Simulation summary

- Be₂Hf(112̄0) surface (space group P6/mmm, hexagonal), 15.1 Å thick layer: r2SCAN+SOC work function 4.3 eV
- CeY2In3 (space group P4/mmm): DFT-PBEsol (remark: doubtful: a reported test of magnetic order or of stability may not show what is said of it) lattice constant a 3.431 Å, lattice constant c 13.04 Å
- ordered Sn₀.₃Si₀.₇ (space group Imm2, orthorhombic), neutral vacant Sn site (site 2 of 3), 30-site supercell, μ_Sn at the Sn-rich limit: DFT-PBEsol defect formation energy 0.9 eV
- kesterite-type Cu₂ZnGeTe₄, Zr replacing Cu (site 2 of 2), 1 out of 8: DFT-HSE06 (remark: doubtful: it includes the strain energy of another functional's geometry) substitution energy 0.4 eV
- ScPdGa(101̄0) surface (space group P6̄2m, hexagonal), 6.3 Å thick layer: DFT-PBEsol surface energy 1.8 J/m²
- Co₄N (space group Pm3̄m, cubic), Cd replacing Co (14-fold site), doped with 6.25% cadmium: DFT-r2SCAN density of states within about 0.4 eV of the Fermi level 0.752 states/eV per atom, spin polarisation near the Fermi level -74.58 %, net spin moment of the cell 24.43 μB, largest spin moment on one atom 2.064 μB
- Ag₄SbSe₄(110) surface (space group C2/m, monoclinic), 7.4 Å thick layer: rMS-RPBEl electron affinity 5.2 eV
- Hf₃SiC(110) surface (space group Cmcm, orthorhombic), 13.0 Å thick layer: BEEF-vdW density of states within about 0.2 eV of the Fermi level 0.595 states/eV per atom
- CsSrBi(100) surface (space group P4/nmm, tetragonal), 11.4 Å thick layer: DFT (LDA) ionization potential 3.1 eV
- RbCrSe₂(112̄0) surface (space group R3̄m, rhombohedral), 7.6 Å thick layer: r2SCAN+rVV10 net moment 0.8 μB per atom
- Ni3Ag3Al2 (space group Pmm2): DFT-r2SCAN density of states within about 0.4 eV of the Fermi level 0.549 states/eV per atom
- CsKLi₂Cd₂O₄ (space group Cm, monoclinic): DFT-r2SCAN (remark: doubtful: two programs disagree under PBEsol) hole mass (harmonic mean over directions) 2.216 m_e
- Ca₂PbI₆ (space group P3̄1m, trigonal): vdW-DF3-opt1 (remark: doubtful: it includes the strain energy of another functional's geometry) energy of formation -1.7 eV per atom
- cubic double perovskite Sr₂AlNbO₆, In replacing Al, 1 out of 4: DD-RSH-CAM theoretical widest gap near the Fermi level 5.925 eV, theoretical gap between filled and empty levels 5.925 eV
- CdHg₄SeTe₄(010) surface (space group Imm2, orthorhombic), 9.1 Å thick layer: HISS ionization potential 5.7 eV
- SrMg₂Pt(112̄0) surface (space group R3m, rhombohedral), 13.8 Å thick layer: DFT (LDA) work function 3.3 eV